* AuAl (space group P4/nmm), (001) surface, 10.5 Å film: PET-MAD-S 1.6 (machine-learned potential) surface energy σ 0.7 J/m^2